Calculations on Ti₄TaC₅ in No. 87 with HISS yield a N(E) within ~0.4 eV of EF of 0.136 states/eV per atom.
Calculations on Cu substituting for Ru in YRu2Ga2C in P4/mmm (1 in 8) with r2SCAN+rVV10 yield a N(E) within ~0.4 eV of EF of 0.430 states/eV per atom.
Calculations on W substituting for Mo in TiMoN in P4/nmm (1 in 8) with BLYP yield a N(E) within ~0.4 eV of EF of 0.570 states/eV per atom.
Calculations on AlAgCoTi in No. 99 with AM05 yield a N(E) within ~0.4 eV of EF of 0.882 states/eV per atom.
Calculations on a neutral Cr-on-Pd antisite defect (site 2 of 5) in GaPd₁₄Cr in No. 123 (32-atom cell) with r²SCAN yield a N(E) within ~0.4 eV of EF of 1.137 states/eV per atom, a spin polarisation near the Fermi level of 25.26 % and a largest local spin magnetic moment μ_spin of 3.494 μ_B.
Calculations on Mo at the Ir position (12-fold site) in Ir₃Si in No. 140 (1 in 24) with PBEsol yield a N(E) within ~0.4 eV of EF of 0.623 states/eV per atom.
With r²SCAN, we obtain for a neutral Ag vacancy in AuAg4In7 in Amm2 (24-atom cell) a N(E) within ~0.4 eV of EF of 0.375 states/eV per atom.
Calculations on P substituting for N in LaZrN2 in R-3m (1 in 14) with r²SCAN yield a N(E) within ~0.4 eV of EF of 0.272 states/eV per atom.
With BEEF-vdW, we obtain for In at the Mn position in Co₂MnGe in No. 225 (1 in 8) a N(E) within ~0.4 eV of EF of 0.384 states/eV per atom, a spin polarisation near the Fermi level of 66.09 %, a net μ_spin per cell of 36.01 μ_B and a largest local spin magnetic moment μ_spin of 3.087 μ_B.
Calculations on P at the C position (site 2 of 8) in Ti₃Ta₅C₈ in No. 160 (12.5% P) with mBEEF yield a N(E) within ~0.4 eV of EF of 0.349 states/eV per atom.
Calculations on InCu₆O₈ in No. 139 with PBEsol yield a N(E) within ~0.4 eV of EF of 0.449 states/eV per atom.
Calculations on a neutral Mn vacancy (site 2 of 4) in IrMn₈Nb₃ in No. 156 (36-atom cell) with r²SCAN (remark: doubtful) yield a N(E) within ~0.4 eV of EF of 0.927 states/eV per atom, a spin polarisation near the Fermi level of 13.19 %, a net μ_spin per cell of 28.05 μ_B and a largest local spin magnetic moment μ_spin of 2.840 μ_B.
With r²SCAN, we obtain for substitutional Sc in rhombohedral Sb in No. 166 (1.85% Sc) (remark: doubtful: the k-mesh, or the interpolation on it, may be too coarse) a N(E) within ~0.4 eV of EF of 0.171 states/eV per atom.
Calculations on Ca2Pt3Cu in R-3m with LDA yield a N(E) within ~0.4 eV of EF of 0.499 states/eV per atom.
With r²SCAN, we obtain for a neutral Ir vacancy (site 1 of 3) in Ir₃Ru in No. 12 (32-atom cell) a N(E) within ~0.4 eV of EF of 0.921 states/eV per atom.
Calculations on Sn₂In₃Pd₃Cu₄ in No. 8 with r²SCAN yield a N(E) within ~0.4 eV of EF of 0.368 states/eV per atom.